Computed values

| compound | theory | interfacial energy γ [J/m2] |
|---|---|---|
| PtGe/AlGaN₂(0001̄) stack | r²SCAN | 1.74 |
| Zr₂Pd/GaN(0001) stack | r²SCAN | -0.44 |
| Mo2N on GaSb(001) | r²SCAN | 0.93 |
| ErSb/Si(111) stack | r²SCAN | 0.79 |
| Ni₄B₃/AlN(0001) stack | r²SCAN | 2.04 |
| CaAu₅/ZnO(101̄0) stack | r²SCAN | -0.55 |
| Zr₅Ge₃/Ga₂AsP(001) stack | r²SCAN | 0.24 |
| Ag3Sn on ZnTe(001) | r²SCAN | 0.59 |
| Zr3Si2 on H-terminated diamond(001) | r²SCAN | 2.22 |
| NiSi₂/BeTe(110) stack | r²SCAN | 1.07 |
| Cr₃Ge/CdS(101̄0) stack | r²SCAN | 1.41 |
| HfMo₂/AlGaSb₂(001) stack | r²SCAN | 0.78 |
| PdIn/O-terminated diamond(001) stack | r²SCAN | -1.77 |
| VRh/4H-SiC(0001) stack | r²SCAN | 0.51 |
| TaSi₂/AlGaSb₂(110) stack | r²SCAN | 1.60 |
| TiC on Si(111) | r²SCAN | 1.18 |
| Er2Pt on β-Ga2O3(100) | r²SCAN | -3.90 |
| PdCoO₂/c-BN(001) stack | r²SCAN | -1.89 |
| Cr₃Ge/GaN(0001) stack | r²SCAN | 1.94 |
| HfSn on O-terminated diamond(001) | r²SCAN | -4.12 |
| TiN on GaN(10-10) | r²SCAN | 1.83 |
| Pt3Sn on AlN(0001) | r²SCAN | 1.88 |
| ScAg4 on 6H-SiC(000-1) | r²SCAN | 1.35 |
| Y₂C/Si(001) stack | r²SCAN | 0.13 |